Calculated properties

We ran r2SCAN+rVV10 on C11H13F3O7 [P21] and found that its calculated band gap is 5.56 eV.